{"compound": "MgFeCrO₄ (magnesium iron chromium oxide)", "space_group": "P4₁22", "method": "r2SCAN+U", "shear modulus [GPa]": 74.7, "E [GPa]": 197, "Poisson's ratio ν": 0.32, "density ρ [g/cm3]": 4.39, "bulk modulus under hydrostatic loading [GPa]": 180, "universal anisotropy index A^U": 0.52}
{"compound": "Y₃Zn₄Ga₂ intermetallic", "space_group": "C2/m", "method": "r²SCAN", "shear modulus [GPa]": 54.7, "E [GPa]": 133, "Poisson's ratio ν": 0.22, "density ρ [g/cm3]": 6.14, "bulk modulus under hydrostatic loading [GPa]": 75.3, "universal anisotropy index A^U": 0.63}
{"compound": "SrLaGa₄ intermetallic", "space_group": "Immm", "method": "r²SCAN", "shear modulus [GPa]": 47.1, "E [GPa]": 112, "Poisson's ratio ν": 0.19, "density ρ [g/cm3]": 5.67, "bulk modulus under hydrostatic loading [GPa]": 58.8, "universal anisotropy index A^U": 0.15}
{"compound": "Y₃Ru₂Zn₉ intermetallic", "space_group": "Immm", "method": "r²SCAN", "shear modulus [GPa]": 38.6, "E [GPa]": 102, "Poisson's ratio ν": 0.32, "density ρ [g/cm3]": 7.24, "bulk modulus under hydrostatic loading [GPa]": 92.7, "universal anisotropy index A^U": 1.1}